Calculated properties

Crystal  Symmetry  Case  Theory  Remark  Result
bond-breaking step CH3OH* → CH3* + OH* on Ir(211) with a pre-adsorbed (EtCp) layer of 1.6 nm⁻²  -  lateral cell area: 1.82 nm²  rev-vdW-DF2  not checked against measurements  reaction energy for separately adsorbed reactants and products -1.15 eV
SiO2 layer on the 4H-SiC(1-100) surface  -  O vacancy (charge +2; 2.6 Å into the amorphous SiO2 from the interface; nearest its centre are Si at 2.0 Å, Si at 2.1 Å and O at 2.1 Å) in a stack  PBEsol on HSE06 geometries  atoms' shifts narrowly missed their lab check; one small model of the interface  change in initial-state Si 2p binding energy caused by the defect at one atom 2.0 Å from its centre 2.11 eV; change in initial-state Si 2p binding energy caused by the defect at one atom 2.1 Å from its centre 2.74 eV; change in initial-state O 1s binding energy caused by the defect at one atom 2.1 Å from its centre 2.61 eV; change in initial-state O 1s binding energy caused by the defect at one atom 2.2 Å from its centre 2.26 eV; change in initial-state O 1s binding energy caused by the defect at one atom 2.4 Å from its centre 2.52 eV; change in initial-state O 1s binding energy caused by the defect at one atom 2.7 Å from its centre 1.92 eV
GaAl7N8  Cm  Ce on Ga's site, an ordered alloy  HSE06  less sure for a partly filled d or f shell; the host's gap may be too narrow; not checked against measurements  (+1/0) CTL above the VBM 2.52 eV; (+1/0) CTL below the CBM 2.71 eV
H interstitial near the Al2SiO5/GaN(0001) interface  -  2.5 Å into the amorphous Al2SiO5 from interface 1, the Ga face, (0001), of GaN against Al2SiO5, bonded to 1 O at charge +1, bonded to 1 Al + 1 Si at charge -1  r2SCAN  one site in one model; one charge is only metastable; includes a wider rearrangement of the stack; the same calculation in HSE06 missed its lab check  energy of the +1/-1 transition level relative to the valence-band edge of GaN 2.57 eV
non-crystalline In–Ga–Zn oxide with [In]:[Ga]:[Zn] = 1:3:2  -  O atom (bonded to 1 In, 1 Ga and 1 Zn; 3.42 Å from the defect) at an O vacancy holding one H (charge -1; as H on metal; the missing O was bonded to 2 Ga and 1 Zn; nearest metals Ga at 1.5 Å, Ga at 1.7 Å, Zn at 2.3 Å, Ga at 3.2 Å and Ga at 3.3 Å)  r2SCAN  such values missed their lab check; a learned potential made the glass; metals trap two of the electrons, and in HSE06 such forms are almost never as stable as charge +1; the sign means little, as η is near 1  electric quadrupole coupling constant C_Q of the O-17 nucleus 4.80 MHz; η_Q 0.94
amorphous In-Zn-O with In:Zn = 2:1  -  In atom (bonded to 6 O; 2.83 Å from the defect) at an O vacancy holding two H (charge +2; as one H on metal and a hydroxyl; the missing O was bonded to 4 In; nearest metals In at 2.1 Å, In at 2.3 Å, In at 2.3 Å, In at 2.7 Å and Zn at 3.7 Å)  r2SCAN  such values missed their lab check, which had only other elements; a learned potential made the glass  ¹¹⁵In quadrupole coupling C_Q (eQV_zz/h) -210 MHz; η_Q 0.17
W(CO)6 adsorbed on bare Si0.5Ge0.5(100), with buckled dimers (p(2×2))  -  coverage 0.82 per nm², intact  r2SCAN+rVV10  one random arrangement of the alloy  q_ads (Bader, net) -0.09 e; ΔE_vac on adsorption -0.11 eV
bare Au(111)  -  ordered monolayer of the amine C12H27N (R-NH2 → RNH2*, R = dodecyl), 3.92 molecules per nm², 2 per cell  r2SCAN+rVV10 on rev-vdW-DF2 geometries  this kind of calculation missed its lab check; such changes were mostly too negative; without the herringbone reconstruction  work function change upon coating -2.51 eV
alpha-quartz GeO2  -  Se_O center  DD-RSH-CAM  -  luminescence band width at 300 K for capture of an electron by the defect with charge +1 0.66 eV
low quartz (SiO2)  -  Li_i–Sn_Si center, charge 0, spin 1/2, about C1 symmetry, nucleus: Li with 4 O at 1.83 to 2.00 Å and 1 Si at 2.59 Å, part of the defect, 2.9 Å from the atom with the most spin  PBEsol on HSE06 geometries  -  a_iso(⁷Li) 1.69 MHz; lithium-7 axial hyperfine parameter (A∥ − a_iso)/2 0.87 MHz; C_Q(⁷Li) -0.14 MHz; ∫(ρ↑ − ρ↓) dV over the atom's Voronoi cell 0.003 electrons
4H-SiC  -  F_i–Al_Si center, 4H polytype, charge 0, on the Si site with 4 C at 1.88 to 1.89 Å, atom: Al with 1 F at 1.72 Å, 3 C at 1.92 to 1.95 Å and 3 Si at 2.62 to 2.64 Å, part of the defect  r2SCAN  -  net Bader charge on Al in the ground state 2.36 e
AlRh  Pm-3m  silicon impurity atoms dissolved, chemical-potential range limited by precipitation of the pure elements or by vacancies forming spontaneously, without other compounds as competing phases  RPBE on r2SCAN geometries  the same calculation in r2SCAN missed its lab check  equilibrium activation energy Q for diffusion via Al vacancies in the Rh-rich limit, measured from its lowest-energy site 1.76 eV; equilibrium activation energy Q for diffusion via Al vacancies in the Al-rich limit, measured from its lowest-energy site 3.34 eV
reaction SiH3CH3* → CH3* + SiH3* on Ni-terminated δ-Ni2Si(100) (axes b < a < c) precovered with 5.7 Cl per nm²  -  lateral cell area: 1.05 nm²  harmonic transition-state theory on RPBE//rev-vdW-DF2  the layer rearranges into a higher form than its reference, and a lower one may exist; the barrier may be too low, as DFT didn't follow the whole path  log10 of the forward rate constant in s⁻¹ at 200 °C -3.8; log10 of the forward rate constant in s⁻¹ at 300 °C -1.1; log10 of the forward rate constant in s⁻¹ at 400 °C 0.9; log10 of the site-normalized backward rate constant in s⁻¹ at unit coverages, 300 °C 3.5; log10 of the unblocked reaction probability per gas-surface encounter at 300 °C (no blocking by the layer) -13.4
monoclinic P21/c HfO2 with 6.25% cation-site Lu doping and 1.56% of O sites vacant for charge compensation  -  lattice-matched to the polar phase's (111) plane under +2% biaxial strain, own minimum-energy orientation, cation disorder from a single Hf30Lu2O63 SQS  r2SCAN  not checked against measurements  shortest pseudocubic lattice parameter 4.964 angstrom; pseudocubic lattice parameter b_pc, with a_pc ≤ b_pc ≤ c_pc 5.131 angstrom; longest cell edge in the pseudocubic setting 5.316 angstrom
first intermediate in the aqueous oxidation of the In-As bond of In(OH)2(H2O)-AsH2 (a cluster model of InAs) by H2O2  -  1 further explicit water, etchant at 1 mol/L, multistep oxidation; at this point: with the bond whole and no new group other than water on the metal after the oxidant has split  B3LYP-D4/C-PCM  -  d(In–As) for the bond to the leaving group 2.686 angstrom
fluorinated monoclinic ZrO2(-111), with 18.0 F per nm²  -  reaction ZrBr* + F* + HBr(g) → ZrBr2* + HF(g) at a top Zr atom (originally bonded to 6 F; already out on the surface, 6.4 Å from its lattice site), in a rebuilt form of the surface, 1.33 nm² cell  r2SCAN+rVV10  not checked against measurements; the surface has many rebuilt forms, and lower ones may exist; the surface is metastable, as it has a lower form  ΔE_uptake of the ligand 0.24 eV
tetragonal TiBaO3  -  Sb_Ti center  DD-RSH-CAM  the perfect host is probably unstable at 0 K; this method missed its lab check  (0/−1) CTL below the CBM 0.24 eV
non-crystalline In–Ga–Zn oxide with [In]:[Ga]:[Zn] = 1:4:1  -  Ga atom (bonded to 5 O; 3.34 Å from the defect) at an O vacancy (charge 0; the missing O was bonded to 1 In and 2 Ga; nearest metals Ga at 1.8 Å, In at 1.8 Å, Ga at 2.6 Å, Ga at 3.3 Å and Ga at 3.3 Å)  HSE06 on r2SCAN geometries  such values missed their lab check; a learned potential made the glass  ⁷¹Ga quadrupole coupling constant (C_Q) 4.3 MHz
single gas-phase pair of neutral Hf and Hg atoms  -  lowest state found, head-on (180° c.m. scattering), c.m. energies  scalar-relativistic PBE0  not checked against measurements; lacks spin-orbit coupling, which matters here  minimum approach distance at an energy of 1 eV 2.325 angstrom; minimum approach distance at an energy of 3 eV 2.118 angstrom; minimum approach distance at an energy of 10 eV 1.837 angstrom; minimum approach distance at an energy of 30 eV 1.553 angstrom; minimum approach distance at an energy of 100 eV 1.256 angstrom; minimum approach distance at an energy of 300 eV 1.010 angstrom
WSe2 (2H polytype, P63/mmc) containing 3.2×10²⁰ Sb atoms per cm³ on 1% of its Se lattice sites  -  bulk layered host at its undoped r2SCAN+rVV10 lattice constants, regularly spaced neutral dopants, without spin-orbit effects  LAK on r2SCAN+rVV10 geometries  not checked against measurements; the sampled k-points may miss some valleys  energy difference between the valence band edge and the Fermi level (E_v − E_F) 0.188 eV; depth of E_F below the CB edge 1.358 eV
SiH2Cl2 on Co/Si-terminated CoSi(100) with preadsorbed acac (2.6 nm⁻²)  -  1.56 nm² cell, acac: acetylacetonate  rev-vdW-DF2  this method missed its lab check on clean surfaces; it may split as it lands; an adsorbed state may be short-lived; the clean surface's cell may differ in width; it binds differently on the clean surface  adsorption energy difference from the bare surface (positive if weaker) 1.15 eV
wurtzite AlN  P63mc  Ca on Al's site next to a vacancy of N, net spin 1 μB at charge +1 and 0 μB at charge 0  DD-r2SCAN  such values missed their lab check  vertical PL energy, conduction band electron captured by the defect at q = +1 2.95 eV; E_opt (vertical), electron photoionization to the conduction band from charge 0 5.54 eV; vertical emission energy for radiative capture of a hole by the defect in charge state 0 1.10 eV; vertical excitation energy from the VBM to the defect level, initial charge state +1 3.69 eV
TiN(111) with a complete NH monolayer at the would-be N positions  -  I atom (no bond to the surface; accepting 3 H bonds from N; one of 2 alike) of reacted SiH2I2 (split into SiH2 (on N) and 2 × I (with no bond to the surface)), adsorbed at an areal density of 1.08/nm²  r2SCAN ΔSCF on r2SCAN+rVV10 geometries  not checked against measurements; an idealized termination; other products may be lower; a charge-transfer final state, so the main line may lie higher  I 3d5/2 binding energy shift relative to I bonded to Si in gas-phase SiH2I2 (work function of the adsorbate-free surface added) -6.47 eV; I 3d5/2 BE shift due to final-state effects, referenced to I bound to Si in SiH2I2 vapor (WF of the adsorbate-free surface added to the BE) -2.18 eV
wurtzite GaN  -  Be_i–Sc_Ga center, charge +2, Cs symmetry, local vibrational mode: the 5th highest of 7, in a phonon gap  r2SCAN  -  mode KE fraction on one Ga (2.29 Å from defect Be) 0.04; angle between the c axis and the displacement of the defect Be atom 35 deg